First-principles data

## C14H12N4O4 (Pc)
r2SCAN+rVV10 results
formation energy: -0.15 eV/atom

## Co2Ga4Hf3 (P-6)
DFT (r2SCAN) results
formation energy: -0.53 eV/atom

## Ba3SrMg4 (P4/mmm)
DFT (r2SCAN) results
formation energy: -0.05 eV/atom

## PSb3Zr5 (P6_3/mcm)
DFT (r2SCAN) results
formation energy: -1.01 eV/atom

## EuN4Si2Sr (I-4)
DFT (r2SCAN) results
formation energy: -1.33 eV/atom

## AgLaY2 (P4mm)
DFT (r2SCAN) results
formation energy: -0.12 eV/atom

## AgIO6Rh (P-31c)
DFT (r2SCAN) results
formation energy: -0.45 eV/atom

## UVF6 (Fm-3m)
r2SCAN+U results
formation energy: -3.58 eV/atom